Relaxed structures from a DFT study of these cases:
- C on O's site with added H near the interface of amorphous SiO2 on amorphous InGaZnO4
- C on O's site near the interface of amorphous SiO2 on amorphous InGaZnO4

They can include metastable forms and reference structures, such as a clean host or a free molecule. Learned potentials proposed many of the starting structures, and made any amorphous part.

A periodic cell (CGa20HIn20O149Si35Zn20, charge +3), relaxed in r2SCAN:
246
Lattice="11 0 0 0 11 0 0 0 26.3236" pbc="T T T"
O 6.895 4.612 0.043
O 7.514 9.977 0.056
O 9.719 0.504 0.345
O 6.705 1.94 0.328
Zn 8.852 2.143 0.445
Zn 0.502 5.798 0.396
O 4.635 3.813 0.469
O 1.498 7.704 0.464
O 1.968 10.513 0.516
Ga 6.19 0.214 0.591
O 2.332 2.368 0.569
In 5.333 5.82 0.893
O 9.598 6.142 0.98
O 6.485 7.554 1.144
O 9.86 9.06 1.145
Ga 0.73 9.282 1.215
Zn 3.03 3.821 1.808
O 1.157 4.623 1.816
In 8.418 7.521 1.846
O 9.107 3.212 2.025
In 1.972 1.012 2.093
O 6.159 10.881 2.377
Ga 10.768 3.684 2.645
O 4.359 5.28 2.686
H 0.844 6.266 2.922
O 0.769 10.249 2.877
Zn 5.072 9.397 3.012
O 3.481 10.596 3.116
O 0.485 2.043 3.165
Zn 7.924 2.382 3.229
O 6.075 2.793 3.198
O 3.195 2.376 3.325
C 0.82 7.292 3.332
O 1.911 7.897 3.265
O 8.217 8.482 3.666
Ga 5.684 4.464 3.808
Zn 3.736 6.719 3.831
In 4.985 1.141 3.862
O 7.136 5.589 3.913
Zn 7.475 10.247 3.915
O 8.504 0.816 4.201
O 10.326 4.681 4.176
O 5.122 7.943 4.196
Ga 2.117 9.915 4.18
In 10.616 0.636 4.457
In 10.111 8.001 4.66
Zn 6.915 7.311 4.943
O 5.861 10.555 4.962
Ga 2.558 2.219 5.105
O 2.528 6.076 5.118
Zn 0.828 5.117 5.189
O 1.76 0.525 5.278
In 8.59 4.843 5.337
O 4.902 4.569 5.491
O 10.741 9.77 5.525
O 2.737 8.993 5.631
O 7.346 3.194 5.703
O 4.277 1.834 5.791
O 8.745 6.903 5.826
O 10.141 1.922 5.992
Zn 4.879 9.178 5.96
O 1.898 3.652 6.064
O 0.339 6.868 6.18
In 8.142 1.374 6.432
Ga 3.333 4.899 6.432
Ga 2.063 7.513 6.557
Ga 5.792 3.534 6.795
O 6.223 7.913 6.856
O 8.177 10.423 7.094
In 1.92 10.529 7.262
Zn 10.617 3.014 7.384
O 9.466 4.806 7.363
Zn 10.048 9.848 7.382
Ga 4.489 0.955 7.473
O 3.266 6.411 7.532
Ga 10.011 6.654 7.527
O 6.173 1.763 7.636
O 4.227 10.141 7.572
O 6.555 4.935 7.834
Ga 7.508 8.854 7.82
O 4.055 3.845 7.931
O 2.734 1.319 8.039
O 1.672 8.62 8.114
Zn 5.415 6.632 8.18
O 9.227 8.193 8.219
O 8.84 2.37 8.339
O 0.186 10.945 8.491
Ga 2.536 3.002 8.68
Ga 8.031 4.07 8.663
O 0.362 6.283 8.85
O 0.751 3.414 8.87
Ga 6.54 1.456 9.508
In 2.291 7.03 9.47
O 6.843 9.154 9.518
Zn 9.73 1.063 9.552
O 4.387 7.641 9.556
O 4.893 0.693 9.72
Ga 10.844 4.801 9.74
In 4.722 9.619 9.716
O 6.735 3.25 9.946
Zn 5.01 4.274 9.908
O 9.001 4.887 10.037
Zn 0.903 9.729 10.048
O 7.891 0.666 10.435
O 3.318 3.03 10.384
O 3.448 5.612 10.623
O 6.221 5.959 10.567
O 2.819 10.146 10.79
In 8.36 9.522 10.918
O 10.291 10.522 10.916
O 1.329 8.066 11.119
In 3.266 1.121 11.172
Ga 7.916 5.816 11.283
O 9.821 2.361 11.418
O 0.588 4.98 11.407
Ga 4.772 6.762 11.382
Zn 2.428 4.278 11.593
O 8.905 7.333 11.66
In 7.784 2.542 11.865
O 1.382 1.658 12.091
O 5.795 2.017 12.13
O 4.777 8.528 12.087
Ga 10.723 0.888 12.196
In 0.199 6.903 12.44
Zn 10.57 3.826 12.604
O 7.624 4.537 12.602
In 2.721 8.964 12.784
O 7.567 9.529 12.822
O 4.605 5.746 13.123
O 3.656 1.028 13.236
O 2.222 6.885 13.404
Si 5.212 1.447 13.541
O 2.495 4.204 13.527
O 10.171 5.492 13.623
Zn 8.507 7.929 13.566
Ga 5.758 9.178 13.606
O 9.906 10.965 13.583
O 10.399 8.333 13.783
O 1.339 10.13 13.794
O 5.973 0.064 13.923
Zn 7.924 0.116 14.041
O 8.25 2.059 14.009
In 6.06 4.36 13.991
Si 3.158 5.662 13.957
In 2.014 2.141 14.111
O 10.858 2.608 14.075
Si 10.849 9.805 14.292
O 6.713 7.761 14.439
O 5.235 2.631 14.611
O 4.071 9.177 14.567
Si 9.493 2.525 14.981
Si 9.785 5.456 15.206
O 9.136 4.009 15.53
O 3.474 5.706 15.53
O 8.701 6.649 15.5
O 6.395 5.361 15.667
Si 7.062 6.788 15.724
O 10.391 9.947 15.849
O 2.07 2.058 16.077
O 0.125 5.683 16.058
Si 4.024 9.665 16.141
O 9.773 1.514 16.2
O 5.358 10.538 16.378
O 7.893 10.799 16.414
O 2.727 10.536 16.521
Si 9.508 -0.001 16.71
O 4.384 3.721 17.016
Si 3.634 5.136 17.051
O 6.666 7.519 17.096
O 4.163 8.411 17.135
Si 2.448 0.999 17.211
Si 6.511 0.187 17.268
O 6.283 1.786 17.378
Si 0.618 5.581 17.593
O 2.128 5.006 17.65
Si 4.946 2.539 17.949
Si 5.261 7.521 17.926
O 4.54 6.083 18.01
O 3.773 1.427 18.059
O 0.591 7.088 18.195
O 1.235 0.884 18.269
O 9.839 10.82 18.261
O 10.582 4.647 18.421
O 6.543 10.554 18.753
Si 10.864 0.781 19.092
O 10.058 2.175 19.228
O 5.339 3.159 19.398
O 5.717 8.118 19.367
Si 1.147 7.493 19.647
O 2.597 8.216 19.554
Si 10.322 3.687 19.695
Si 5.881 9.651 19.916
O 4.357 10.047 20.322
O 3.102 4.105 20.413
O 0.151 8.517 20.407
O 0.173 0.161 20.541
O 1.325 6.142 20.51
O 0.631 3.624 20.628
Si 4.679 3.919 20.646
O 9.09 4.238 20.619
Si 3.31 8.926 20.829
O 5.249 5.424 20.877
Si 1.746 4.686 21.037
Si 0.574 9.806 21.308
O 6.736 9.82 21.268
O 3.996 7.74 21.722
O 2.153 9.689 21.665
O 4.918 3.062 21.999
Si 4.959 6.49 22.053
Si 8.783 4.018 22.188
O 7.523 3.046 22.397
O 6.413 7.042 22.453
O 1.859 4.833 22.646
O 10.804 9.806 22.715
O 8.866 8.031 22.807
Si 6.71 10.412 22.786
O 6.059 0.889 22.885
Si 6.1 2.491 22.928
O 10.124 3.462 22.907
O 8.454 5.415 23.012
Si 7.803 6.898 23.204
O 8.286 10.593 23.183
O 4.304 5.679 23.335
Si 9.405 9.454 23.379
Si 2.874 5.098 23.85
O 5.952 9.436 23.81
O 5.833 3.023 24.447
Si 10.516 3.494 24.471
O 2.957 3.696 24.673
O 2.903 0.914 24.822
O 0.683 2.427 24.796
O 2.278 6.296 24.821
O 7.545 6.966 24.831
O 2.822 9.081 24.901
O 10.811 5.011 25.05
O 9.683 9.342 24.977
O 9.088 3.219 25.233
Si 2.235 2.36 25.269
In 6.085 8.456 25.546
In 8.698 5.316 25.611
Si 2.713 7.625 25.637
Si 3.122 10.52 25.631
Si 5.971 3.285 26.024
O 4.236 7.332 26.179
O 4.65 10.415 26.248
Si 9.169 10.072 26.319

A periodic cell (CGa20HIn20O149Si35Zn20, charge +3), relaxed in r2SCAN:
246
Lattice="11 0 0 0 11 0 0 0 26.3236" pbc="T T T"
Si 9.246 10.152 0.03
O 4.69 10.41 0.016
O 7.571 10.023 0.073
O 9.78 0.607 0.343
O 6.729 1.943 0.295
Zn 0.364 6.036 0.308
O 1.544 7.623 0.285
O 4.697 3.761 0.399
Zn 8.833 2.2 0.459
O 2.256 2.592 0.646
O 1.964 10.442 0.644
Ga 6.253 0.221 0.667
In 5.337 5.852 0.881
O 9.46 6.309 0.893
H 1.195 3.783 1.109
O 9.87 9.176 1.213
O 6.323 7.748 1.282
O 0.588 4.461 1.484
Ga 0.789 9.032 1.502
In 8.384 7.702 1.86
In 1.589 1.093 1.952
Zn 3.835 3.325 2.022
O 8.759 3.224 2.086
O 6.242 10.822 2.449
Ga 10.406 3.688 2.699
O 4.53 5.191 2.711
Zn 5.236 9.08 2.674
C 0.577 7.606 2.939
O 1.258 6.604 3.008
O 0.222 2.08 3.126
O 5.836 2.698 3.147
O 0.839 10.375 3.052
O 3.69 10.292 3.15
O 3.06 2.092 3.277
Zn 7.72 2.203 3.265
O 8.134 8.479 3.74
In 4.929 0.899 3.888
Ga 5.834 4.362 3.944
O 7.198 5.552 3.999
Zn 4.008 6.576 3.988
Zn 7.414 10.19 4.108
O 10.271 4.741 4.181
Ga 2.25 10.082 4.238
O 8.454 0.772 4.274
O 5.228 7.969 4.26
In 10.582 0.629 4.545
In 10.118 8.012 4.669
Zn 0.906 5.319 4.895
Zn 6.971 7.276 5.042
Ga 2.547 2.255 5.111
O 2.624 6.2 5.146
O 5.949 10.687 5.268
O 1.761 0.58 5.359
In 8.617 4.806 5.435
O 4.878 4.623 5.515
O 7.226 3.19 5.64
O 2.712 9.022 5.634
O 10.625 9.803 5.624
O 4.274 1.867 5.718
O 1.877 3.746 5.901
O 8.772 6.894 5.896
O 10.036 2.032 5.957
Zn 4.905 9.149 5.969
O 0.356 6.883 6.159
In 8.057 1.365 6.449
Ga 3.277 4.932 6.457
Ga 2.056 7.544 6.57
Ga 5.733 3.569 6.853
O 6.239 7.909 6.931
Ga 4.516 0.904 7.313
In 1.916 10.539 7.337
O 8.16 10.497 7.323
Zn 10.606 3.008 7.396
O 9.463 4.795 7.426
Ga 10.025 6.669 7.517
Zn 10.032 9.858 7.479
O 3.223 6.423 7.579
O 4.24 10.124 7.609
O 6.11 1.778 7.683
O 4.018 3.858 7.905
O 6.567 4.934 7.854
Ga 7.513 8.856 7.903
O 2.815 1.317 8.03
O 1.651 8.633 8.142
Zn 5.442 6.623 8.259
O 9.236 8.189 8.274
O 8.791 2.36 8.351
O 0.194 10.997 8.539
Ga 2.562 2.978 8.709
Ga 8.02 4.064 8.711
O 0.774 3.409 8.848
O 0.36 6.283 8.849
Ga 6.515 1.437 9.533
In 2.286 7.017 9.486
Zn 9.687 1.064 9.578
O 4.377 7.635 9.59
O 6.841 9.109 9.605
Ga 10.844 4.795 9.725
In 4.724 9.61 9.782
O 4.939 0.644 9.969
O 6.714 3.235 9.976
Zn 5.008 4.242 10.056
O 9.005 4.867 10.077
Zn 0.883 9.718 10.079
O 3.32 3.013 10.409
O 7.857 0.684 10.518
O 3.46 5.591 10.647
O 6.229 5.953 10.596
O 2.777 10.131 10.818
O 10.271 10.511 10.937
In 8.358 9.514 10.976
O 1.316 8.045 11.125
In 3.227 1.101 11.214
Ga 7.927 5.814 11.322
O 9.815 2.349 11.421
O 0.587 4.969 11.396
Ga 4.773 6.756 11.412
Zn 2.414 4.27 11.612
O 8.916 7.33 11.695
In 7.781 2.547 11.889
O 1.363 1.67 12.11
O 4.771 8.53 12.092
Ga 10.713 0.882 12.21
O 5.755 2.336 12.323
In 0.185 6.896 12.44
Zn 10.558 3.819 12.591
O 7.66 4.543 12.64
In 2.708 8.952 12.791
O 7.59 9.507 12.89
O 4.606 5.727 13.133
O 3.636 1.077 13.267
O 2.226 6.883 13.403
O 2.49 4.207 13.546
Si 5.175 1.508 13.62
O 10.19 5.476 13.625
Zn 8.508 7.902 13.616
Ga 5.757 9.189 13.6
O 9.905 10.966 13.603
O 5.971 0.104 13.792
O 10.411 8.329 13.801
O 1.34 10.138 13.795
O 8.243 2.062 14.042
In 6.029 4.261 13.966
Si 3.16 5.665 13.965
Zn 7.917 0.12 14.071
In 1.991 2.161 14.143
O 10.847 2.615 14.08
Si 10.854 9.804 14.3
O 6.654 7.737 14.43
O 4.067 9.206 14.558
O 5.186 2.586 14.793
Si 9.493 2.533 14.999
Si 9.777 5.459 15.197
O 8.666 6.641 15.445
O 3.463 5.728 15.539
O 9.149 4.014 15.556
O 6.38 5.309 15.626
Si 7.019 6.745 15.688
O 10.416 9.95 15.864
O 2.043 2.083 16.111
O 0.101 5.74 16.059
Si 4.038 9.702 16.126
O 9.791 1.524 16.217
O 5.382 10.584 16.302
O 7.913 10.806 16.388
O 2.74 10.565 16.523
Si 9.527 0.005 16.712
O 4.367 3.751 17.055
Si 3.614 5.16 17.06
O 6.665 7.468 17.079
O 4.206 8.469 17.141
Si 6.523 0.205 17.23
Si 2.454 1.02 17.229
O 6.311 1.801 17.355
O 2.103 5.033 17.645
Si 0.596 5.61 17.587
Si 4.972 2.55 17.928
Si 5.272 7.533 17.918
O 4.504 6.122 18.016
O 3.799 1.435 18.053
O 0.567 7.104 18.218
O 1.251 0.895 18.302
O 9.845 10.829 18.266
O 10.569 4.651 18.395
O 6.539 10.552 18.704
Si 10.866 0.79 19.104
O 10.046 2.18 19.246
O 5.417 3.145 19.373
O 5.75 8.122 19.358
O 2.596 8.24 19.54
Si 10.336 3.7 19.678
Si 1.157 7.497 19.659
Si 5.907 9.66 19.892
O 3.157 4.111 20.292
O 4.385 10.05 20.315
O 1.369 6.137 20.505
O 0.168 8.505 20.451
O 0.167 0.156 20.55
O 0.674 3.613 20.568
Si 4.727 3.936 20.581
O 9.144 4.31 20.621
O 5.301 5.442 20.794
Si 3.326 8.938 20.813
Si 1.806 4.661 20.96
O 6.786 9.851 21.228
Si 0.594 9.812 21.323
O 4.005 7.733 21.689
O 2.18 9.708 21.658
O 4.939 3.1 21.956
Si 5.011 6.504 21.973
Si 8.807 4.079 22.178
O 7.556 3.089 22.332
O 6.456 7.105 22.343
O 1.972 4.719 22.566
O 10.845 9.824 22.742
Si 6.753 10.449 22.743
O 6.1 0.926 22.811
Si 6.139 2.523 22.857
O 10.135 3.515 22.914
O 8.898 8.062 22.859
O 8.428 5.457 23.038
O 4.418 5.644 23.249
Si 7.785 6.962 23.191
O 8.321 10.625 23.169
Si 9.442 9.495 23.41
Si 2.966 5.11 23.748
O 5.974 9.492 23.77
O 5.909 3.046 24.387
Si 10.541 3.601 24.473
O 2.344 6.397 24.542
O 3.03 3.77 24.686
O 0.729 2.558 24.82
O 7.446 7.032 24.81
O 2.897 9.156 24.921
O 2.926 0.988 25.043
O 10.787 5.152 24.96
O 9.722 9.409 25.006
Si 2.27 2.481 25.322
O 9.136 3.305 25.276
In 8.671 5.401 25.535
Si 2.75 7.627 25.497
In 6.044 8.548 25.526
Si 3.123 10.535 25.77
Si 6.049 3.292 25.955
O 4.274 7.287 26.057
O 6.886 4.673 26.317

A periodic cell (CGa20HIn20O149Si35Zn20, charge +3), relaxed in r2SCAN:
246
Lattice="11 0 0 0 11 0 0 0 26.3236" pbc="T T T"
O 6.92 4.56 0.041
O 1.81 7.316 0.198
O 7.613 9.939 0.206
Si 9.274 10.089 0.213
O 9.798 0.559 0.389
O 6.796 1.865 0.361
Zn 8.862 2.148 0.534
O 4.694 3.642 0.476
In 5.174 5.706 0.647
Ga 6.283 0.157 0.696
O 2.188 2.636 0.738
Zn 0.426 5.819 0.666
O 2.209 10.474 0.686
O 9.486 6.235 1.121
O 6.279 7.44 1.175
Ga 1.637 8.765 1.31
O 9.738 9.296 1.638
In 1.909 1.108 2.124
O 8.945 3.246 2.132
Zn 2.845 3.974 2.079
C 10.951 9.087 2.248
O 0.935 4.825 2.331
In 7.964 6.982 2.255
O 6.012 10.776 2.463
O 4.23 5.38 2.56
O 2.804 8.464 2.734
Ga 10.578 3.586 2.83
Zn 4.685 9.348 2.76
H 10.79 8.246 2.98
O 5.946 2.811 3.112
O 0.475 10.212 3.066
O 0.346 1.959 3.205
O 3.4 10.925 3.215
Zn 7.797 2.407 3.411
O 3.072 2.545 3.424
Ga 5.498 4.49 3.667
Zn 3.657 6.94 3.688
O 7.017 5.627 3.761
O 8.058 8.443 3.76
Zn 7.332 10.238 3.871
In 4.958 1.191 3.969
Ga 2.135 9.876 4.085
O 8.483 0.776 4.238
O 5.094 8.139 4.289
O 10.19 4.372 4.513
Zn 0.766 5.45 4.459
In 10.556 0.639 4.669
O 2.425 6.175 4.919
Zn 6.662 7.314 5.095
In 9.654 8.226 5.086
Ga 2.508 2.221 5.172
O 6.021 10.822 5.224
O 1.693 0.541 5.276
O 4.785 4.633 5.379
In 8.299 4.805 5.44
O 7.197 3.057 5.531
O 2.607 8.996 5.587
O 10.707 9.789 5.73
O 4.232 1.929 5.869
O 8.415 6.806 5.901
O 1.745 3.695 6.003
O 0.103 6.883 5.957
Zn 4.923 9.293 5.994
Ga 3.18 4.978 6.311
In 7.87 1.191 6.406
O 10.053 1.756 6.377
Ga 1.844 7.517 6.431
Zn 10.839 3.505 6.581
Ga 5.562 3.444 6.678
O 6.136 7.924 7.01
O 8.246 10.289 7.15
In 1.928 10.447 7.204
O 9.404 4.688 7.291
O 2.994 6.427 7.404
Ga 10.007 6.487 7.543
O 6.069 1.766 7.613
O 6.549 4.841 7.598
O 4.126 10.124 7.575
Ga 4.421 0.939 7.667
Zn 10.103 9.722 7.676
O 3.888 3.893 7.832
Ga 7.496 8.794 7.922
O 2.635 1.312 7.987
O 1.414 8.548 8.009
O 9.21 8.028 8.182
Zn 5.611 6.573 8.412
Zn 10.255 1.543 8.496
O 8.411 2.161 8.467
O 0.307 10.941 8.505
Ga 2.362 3.006 8.557
Ga 7.875 3.984 8.64
O 0.498 3.205 8.7
O 0.38 6.027 8.719
In 2.23 6.995 9.361
Ga 6.674 1.486 9.47
O 4.289 7.652 9.499
O 6.852 9.211 9.592
O 4.895 0.725 9.678
Ga 10.724 4.617 9.706
In 4.722 9.614 9.821
O 6.542 3.313 9.926
Zn 4.791 4.131 9.925
O 8.891 4.929 9.886
Zn 0.869 9.736 10.129
O 3.1 3.011 10.276
O 6.228 6.121 10.396
O 3.439 5.552 10.552
O 2.784 10.142 10.781
O 7.555 0.726 10.873
O 10.233 10.467 10.867
O 1.312 8.011 11.024
In 8.3 9.715 11.032
In 3.11 1.134 11.128
Ga 7.879 5.854 11.218
O 0.493 4.975 11.33
Ga 4.724 6.745 11.331
O 9.716 2.563 11.42
Zn 2.324 4.29 11.564
O 8.902 7.319 11.659
Ga 10.546 0.974 11.939
In 7.687 2.612 11.915
O 1.245 1.688 12.025
O 4.753 8.544 12.021
O 5.623 2.496 12.337
In 0.101 6.936 12.351
O 7.553 4.638 12.563
Zn 10.504 3.878 12.653
In 2.688 8.944 12.786
O 7.571 9.514 12.948
O 4.538 5.746 13.052
O 3.549 1.11 13.171
O 2.168 6.891 13.36
O 9.871 0.082 13.459
O 2.43 4.204 13.485
Si 5.074 1.553 13.578
Zn 8.482 7.879 13.581
Ga 5.737 9.207 13.568
O 5.901 0.157 13.689
O 10.211 5.54 13.661
O 10.377 8.422 13.674
O 1.33 10.194 13.703
In 5.927 4.263 13.927
Si 3.1 5.66 13.91
Zn 7.865 0.192 14.031
In 1.874 2.107 14.097
O 8.183 2.131 14.072
O 10.813 2.7 14.147
Si 10.812 9.909 14.149
O 6.574 7.698 14.357
O 4.054 9.196 14.526
O 5.08 2.58 14.795
Si 9.444 2.587 15.03
Si 9.753 5.512 15.222
O 8.626 6.696 15.4
O 3.445 5.687 15.483
O 9.102 4.077 15.574
O 6.366 5.293 15.578
Si 6.969 6.746 15.629
O 10.409 10.045 15.723
O 2.014 2.053 16.078
Si 4.039 9.688 16.103
O 9.726 1.572 16.25
O 0.029 5.793 16.151
O 5.416 10.522 16.262
O 7.922 10.775 16.379
O 2.753 10.567 16.48
Si 9.534 0.019 16.669
Si 3.605 5.143 17.021
O 6.621 7.472 17.019
O 4.387 3.753 17.052
O 4.168 8.471 17.142
Si 6.532 0.166 17.212
Si 2.46 1.012 17.204
O 6.32 1.763 17.287
O 2.098 4.996 17.61
Si 0.581 5.55 17.646
Si 5.003 2.531 17.885
Si 5.252 7.531 17.894
O 3.817 1.431 18.011
O 4.479 6.123 17.978
O 9.912 10.744 18.2
O 1.299 0.845 18.323
O 10.604 4.514 18.428
O 0.565 6.997 18.382
O 6.529 10.546 18.707
Si 10.916 0.65 19.116
O 10.079 2.027 19.317
O 5.525 3.091 19.324
O 5.771 8.104 19.331
O 2.634 8.15 19.642
Si 10.404 3.551 19.709
Si 1.224 7.356 19.8
Si 5.953 9.627 19.909
O 3.281 3.951 20.279
O 4.438 9.993 20.387
O 0.781 3.445 20.536
O 0.204 10.94 20.539
Si 4.861 3.848 20.567
O 1.516 5.974 20.583
O 9.255 4.165 20.703
O 0.246 8.303 20.681
O 5.378 5.381 20.774
Si 3.398 8.863 20.889
Si 1.924 4.467 20.953
O 6.873 9.797 21.236
Si 0.654 9.682 21.442
O 4.134 7.67 21.741
O 2.252 9.62 21.756
O 5.144 3.018 21.933
Si 5.125 6.415 21.987
Si 8.948 3.987 22.273
O 6.583 6.978 22.384
O 7.724 2.976 22.507
O 2.1 4.432 22.557
Si 6.862 10.345 22.78
O 6.218 0.827 22.869
Si 6.262 2.428 22.927
O 10.938 9.77 22.892
O 10.306 3.53 23.027
O 9.027 7.98 22.991
O 8.574 5.38 23.082
O 4.506 5.511 23.225
Si 7.911 6.857 23.247
O 8.414 10.505 23.291
Si 9.549 9.4 23.59
Si 3.016 5.06 23.691
O 6.084 9.36 23.783
O 2.353 6.481 24.182
O 5.917 2.92 24.45
Si 10.641 3.536 24.603
O 3.01 3.899 24.848
O 0.818 2.467 24.863
O 7.569 6.902 24.862
O 2.868 9.177 24.914
O 3.072 1.066 25.122
Si 2.853 7.565 25.246
O 9.794 9.283 25.223
O 9.204 3.245 25.341
O 10.924 5.033 25.271
Si 2.333 2.526 25.431
In 6.218 8.441 25.56
In 8.739 5.324 25.695
O 4.376 7.201 25.721
Si 3.259 10.559 25.723
Si 6.046 3.191 26.029
O 4.804 10.322 26.256

A periodic cell (CGa20HIn20O149Si35Zn20, charge +3), relaxed in r2SCAN:
246
Lattice="11 0 0 0 11 0 0 0 26.3236" pbc="T T T"
O 7.439 9.956 0.019
O 6.885 4.559 0.079
Si 9.096 10.076 0.057
O 1.453 7.465 0.234
O 6.626 1.893 0.297
Zn 8.673 2.09 0.433
O 4.593 3.786 0.478
Ga 6.123 0.16 0.613
O 9.551 0.489 0.605
Zn 0.427 5.738 0.554
O 1.877 10.32 0.611
O 2.281 2.346 0.673
In 5.27 5.803 0.847
O 9.434 5.944 1.103
O 6.415 7.533 1.133
O 9.754 8.965 1.102
Ga 0.678 8.934 1.25
Zn 3.009 3.777 1.911
H 8.678 4.173 1.933
In 8.346 7.484 1.881
O 1.118 4.635 2.026
In 1.878 0.912 2.131
O 9.021 3.28 2.143
O 6.204 10.865 2.401
O 4.33 5.276 2.669
Ga 10.818 3.62 2.838
C 0.8 7.875 2.922
O 6.049 2.773 3.117
Zn 5.144 9.363 3.082
O 0.831 10.289 3.137
O 3.558 10.587 3.131
O 0.357 1.934 3.193
O 1.935 7.539 3.259
O 3.137 2.325 3.414
Zn 7.868 2.351 3.568
Ga 5.659 4.451 3.748
O 8.185 8.457 3.694
In 4.998 1.116 3.867
O 7.15 5.521 3.927
Zn 3.766 6.73 3.856
Zn 7.542 10.246 3.917
O 5.195 7.892 4.247
O 8.633 0.75 4.308
Ga 2.247 10.001 4.297
O 10.315 4.396 4.455
In 10.179 7.967 4.611
In 10.713 0.532 4.655
Zn 0.888 5.295 4.912
Zn 6.975 7.306 4.974
O 5.914 10.534 4.97
Ga 2.683 2.197 5.242
O 2.63 5.966 5.165
O 1.891 0.517 5.426
O 4.9 4.43 5.436
O 7.447 2.935 5.502
In 8.412 4.833 5.546
O 2.877 8.908 5.591
O 10.832 9.658 5.652
O 8.796 6.879 5.84
O 4.409 1.824 5.885
Zn 4.994 9.171 6.04
O 0.405 6.83 6.105
O 1.897 3.601 6.171
O 10.305 1.631 6.425
In 8.204 1.216 6.529
Ga 3.431 4.874 6.5
Ga 2.143 7.442 6.51
Ga 5.82 3.295 6.632
Zn 10.981 3.36 6.808
O 6.29 7.872 6.961
O 8.32 10.281 7.182
O 9.619 4.675 7.322
In 2.087 10.401 7.331
O 6.838 4.689 7.425
O 3.426 6.426 7.535
Ga 10.128 6.553 7.493
Zn 10.193 9.635 7.492
O 6.26 1.649 7.61
O 4.272 10.096 7.648
Ga 4.55 0.916 7.696
Ga 7.619 8.752 7.934
O 4.067 3.792 7.954
O 1.643 8.479 8.011
O 2.759 1.282 8.074
Zn 5.334 6.815 8.322
O 9.319 8.019 8.291
O 8.607 2.148 8.536
O 0.388 10.802 8.514
Ga 2.476 2.97 8.646
Ga 8.027 3.968 8.648
O 0.512 6.018 8.726
Zn 10.384 1.406 8.783
O 0.6 3.15 8.84
Ga 6.769 1.48 9.482
In 2.247 7.028 9.465
O 4.256 7.785 9.649
O 6.916 9.214 9.587
O 4.975 0.784 9.713
Ga 10.796 4.655 9.72
O 6.656 3.317 9.901
Zn 4.907 4.209 9.923
O 8.96 4.981 9.895
In 4.823 9.7 9.936
Zn 0.886 9.812 10.209
O 6.18 6.095 10.335
O 3.202 3.062 10.36
O 3.451 5.609 10.585
O 10.243 10.651 10.826
O 7.592 0.742 10.919
O 2.83 10.211 10.862
In 8.362 9.727 11.03
O 1.294 8.102 11.068
In 3.182 1.195 11.197
Ga 7.867 5.915 11.152
O 9.73 2.635 11.426
O 0.526 5.041 11.364
Ga 4.747 6.798 11.355
Zn 2.357 4.337 11.585
O 8.873 7.387 11.637
In 7.688 2.677 11.897
Ga 10.569 1.075 12
O 1.28 1.758 12.045
O 4.808 8.6 12.068
O 5.623 2.54 12.335
In 0.111 6.986 12.375
O 7.538 4.715 12.525
Zn 10.483 3.963 12.652
In 2.71 9.011 12.812
O 7.589 9.562 12.943
O 4.554 5.818 13.079
O 3.568 1.176 13.245
O 2.176 6.955 13.368
O 9.884 0.133 13.467
O 2.447 4.274 13.507
Si 5.105 1.619 13.607
O 10.148 5.612 13.649
Zn 8.467 7.911 13.578
Ga 5.757 9.273 13.601
O 5.917 0.212 13.696
O 10.357 8.471 13.666
O 1.323 10.229 13.734
In 5.957 4.339 13.929
Si 3.11 5.73 13.925
Zn 7.88 0.248 13.976
O 8.184 2.186 14.039
In 1.879 2.203 14.098
O 10.803 2.764 14.134
Si 10.804 9.948 14.165
O 6.592 7.774 14.397
O 4.051 9.256 14.539
O 5.161 2.65 14.816
Si 9.431 2.638 15.012
Si 9.725 5.557 15.22
O 3.43 5.763 15.501
O 8.626 6.752 15.451
O 9.07 4.121 15.56
O 6.362 5.362 15.592
Si 6.969 6.811 15.666
O 10.357 10.069 15.727
O 2.04 2.155 16.066
O 0.04 5.792 16.104
Si 4.007 9.762 16.108
O 9.709 1.609 16.218
O 5.362 10.628 16.256
O 7.875 10.838 16.387
O 2.71 10.633 16.476
Si 9.487 0.064 16.656
O 4.367 3.807 17.049
Si 3.575 5.191 17.027
O 6.594 7.528 17.052
O 4.148 8.546 17.147
Si 6.49 0.236 17.216
Si 2.435 1.09 17.184
O 6.299 1.834 17.337
O 2.069 5.024 17.611
Si 0.557 5.588 17.616
Si 4.964 2.591 17.903
Si 5.209 7.583 17.901
O 3.783 1.484 18.015
O 4.435 6.178 17.984
O 9.869 10.811 18.187
O 1.235 0.968 18.258
O 0.534 7.056 18.3
O 10.55 4.597 18.418
O 6.45 10.581 18.694
Si 10.864 0.763 19.06
O 9.998 2.12 19.259
O 5.701 8.141 19.349
O 5.421 3.157 19.358
O 2.578 8.156 19.621
Si 10.314 3.633 19.694
Si 1.136 7.421 19.74
Si 5.842 9.677 19.887
O 3.144 4.054 20.27
O 4.321 10.029 20.344
O 0.201 0.082 20.475
O 0.147 8.428 20.533
O 0.661 3.52 20.566
Si 4.716 3.915 20.575
O 1.34 6.053 20.575
O 9.139 4.227 20.673
O 5.255 5.433 20.803
Si 3.307 8.889 20.875
Si 1.794 4.563 20.97
O 6.722 9.868 21.224
Si 0.58 9.778 21.331
O 2.153 9.654 21.715
O 4.017 7.71 21.767
O 4.943 3.078 21.948
Si 4.992 6.448 22.026
Si 8.819 4.027 22.236
O 6.453 7.009 22.413
O 7.539 3.08 22.452
O 1.979 4.551 22.571
O 10.794 9.88 22.726
Si 6.689 10.434 22.752
O 6.036 0.911 22.878
Si 6.095 2.512 22.915
O 8.875 8.083 22.875
O 10.141 3.467 22.991
O 8.508 5.443 23.061
O 8.261 10.644 23.143
Si 7.819 6.928 23.211
O 4.392 5.544 23.275
Si 9.397 9.538 23.396
Si 2.946 4.963 23.765
O 5.952 9.431 23.768
O 5.797 3.042 24.435
O 2.3 6.255 24.522
Si 10.518 3.481 24.56
O 2.956 3.632 24.726
O 7.512 6.975 24.835
O 0.659 2.398 24.9
O 2.778 9.031 24.877
O 2.834 0.842 24.97
O 9.688 9.523 24.991
O 10.805 4.992 25.155
O 9.079 3.211 25.315
Si 2.216 2.321 25.361
Si 2.678 7.502 25.457
In 6.008 8.452 25.517
In 8.656 5.329 25.563
Si 3.03 10.408 25.719
Si 5.919 3.265 26.018
O 4.207 7.229 26.025
O 4.585 10.312 26.306
